[r2SCAN] single O atom inserted into amorphous Ta50N32O18, mean of the model structures (remark: not checked against measurements; a learned potential made the glass): zero-point correction to the solution energy at the most stable site (from triplet O2 gas) = 0.04 eV
[r2SCAN] single N atom inserted into amorphous Ta4N5, mean of the model structures (remark: not checked against measurements; the glass itself settled at a site, which makes this unsure; a most stable site has a host atom moved to another place, and a lower one may have been missed; a learned potential made the glass): zero-point correction to the solution energy at the most stable site (from N2 gas) = 0.03 eV